## amorphous 1:3:6 indium-gallium-zinc oxide, O atom (neighbours Ga at 1.83 Å (which has 4 O), Ga at 1.83 Å (4 O), Zn at 1.95 Å (4 O)), defect-free, quenched sample 5, 1 eV broadening, energy scale calibrated to ZnO's measured peak
r²SCAN with half a core hole results
remark: not checked against measurements; a learned potential made the glass
O K-edge XAS peak cross-section (1st of 2 peaks): 1.47 Mb
absolute height of the 2nd of 2 peaks in the oxygen K-edge absorption spectrum: 0.50 Mb

## 0.9 S atoms nm⁻² on initially bare CoSi₂(111) ending in a Si-Co-Si trilayer, removal of one surface atom as SiS(g), 1.10 nm² cell
RPBE//r²SCAN+rVV10 results
remark: not checked against measurements; an upper bound
minimum removal energy over the sites sampled, any ligands coming from the surface: 3.00 eV

## an O vacancy holding one H in amorphous In-Sn oxide (In:Sn = 9:1)
HSE06 (relaxed in HSE06) results
remark: a learned potential made the glass; not checked against measurements; the RPA puts such levels lower in energy; some of its traps are shallow in r2SCAN, and may ionise in a larger cell; leaves out sites that trap nothing; at some sites another trap is over 1 eV lower
standard deviation over sites of the Fermi level at which charge states +1 and -1 have equal formation energy: 0.46 eV
site-to-site variation (standard deviation) of the +1/-1 level, after any energetically favourable hop at each charge: 0.52 eV

## Ir(001)/P4mm-PbZr₀.₅Ti₀.₅O₃(001)/Ir(001) junction in short circuit, 16 cation planes thick, ending in (Zr,Ti)O2 below and PbO above, ordered alloy, fcc Ir strained to fit the film, abrupt single-domain model, polarized away from the top interface
PBEsol on r²SCAN+rVV10 geometries results
remark: the same calculation in HSE06 missed its lab check; a band edge is near the Fermi level in r2SCAN+rVV10, so carriers may spill into the film
conduction-band offset from the electrode Fermi level (P away from the interface): 1.25 eV
Φn (P pointing toward the interface): 0.09 eV
hole SBH at the interface on the tail side of the polarization vector: 1.15 eV
p-type Schottky barrier with polarisation pointing towards the interface: 2.31 eV